Simulation summary

Ba4IrIn [C2/c], 193Ir Mössbauer spectrum; r²SCAN; isomeric shift of iridium referred to Ir metal: 2.03 mm/s
Mg3Al [Pm-3m]; r²SCAN (remark: metallic, and in good metals electrons carry most of the heat); electronic thermal conductivity from the Wiedemann–Franz law at 300 K: 130 W m-1 K-1; bulk modulus divided by modulus of rigidity: 1.74; speed of longitudinal sound waves: 6.52 km/s; v_t: 3.72 km/s; Debye-averaged speed of sound: 4.13 km/s; T_Debye: 448 K; minimum phonon thermal conductivity: 1.0 W m-1 K-1